## In2GaAs3 [Cm]
PBE results
remark: doubtful
isotropic shear modulus μ (Hill approximation): 27.87 GPa
VRH Young's modulus: 70.80 GPa
polycrystalline Poisson's ratio ν (Hill average): 0.270
theoretical Vickers hardness (H_v, empirical model): 4.208 GPa
polycrystalline P-wave velocity: 4.101 km s⁻¹
transverse elastic wave velocity in the polycrystal: 2.301 km s⁻¹

## Cs2Mg3N2S [P6/mmm]
PET-OMat-S (machine-learned potential) results
isotropic shear modulus μ (Hill approximation): 6.27 GPa
VRH Young's modulus: 17.28 GPa
elastic tensor component C11: 63.55 GPa
elastic tensor component C12: 55.39 GPa
elastic tensor component C13: 1.85 GPa
elastic tensor component C33: 23.14 GPa